DFT results

r2SCAN meta-GGA run on substitutional C on the Si sublattice at the B20 CoSi(001)/Ta-terminated WC-type TaN(0001) coincidence interface, substituting for Si 0.4 Å from the interface plane, one solute atom per 1.54 nm², matched at 8:21 surface cells, rotated by 0°, TaN strained by -0.5% and -1.5% (remark: not checked against measurements; an idealized interface, with no sites tried inside the TaN; r2SCAN probably overstates its magnetism; may not be fully relaxed; the host has moments that may be an artifact; the interface was relaxed in a higher electronic state; the solute relaxes over 1 Å off that site) finished: energy of the segregated solute minus that of the solute on a substitutional site in bulk CoSi = -2.02 eV
r2SCAN meta-GGA run on Mn-for-Si substitution at the B20 CoSi(001)//O-terminated α-quartz SiO2(0001) coincidence interface, substituting for Si 0.3 Å from the interface plane, one solute atom per 1.54 nm², matched at 8:7 surface cells, rotated by 0°, SiO2 strained by 2.9% and 1.8% (remark: not checked against measurements; an idealized interface, with no sites tried inside the SiO2; the partner has distorted; r2SCAN probably overstates its magnetism; the host has moments that may be an artifact; the interface was relaxed in a higher electronic state) finished: energy of the segregated solute minus that of the solute on a substitutional site in bulk CoSi = -1.38 eV